Computed values

Crystal; Case; Functional; Remark; Classical hole capture barrier at charge 0 from the configuration coordinate diagram [eV]; Marcus barrier for valence-band hole capture by the 0 charge state [eV]
β-gallium oxide; palladium at the gallium position (PdGa), on the Ga site with 6 O neighbours at a mean 2.00 Å, net spin 0 μB at charge +1 and 1 μB at charge 0; HISS; "the host also self-traps holes; such barriers missed their lab check, and real ones can be far lower"; 0.45; 0.37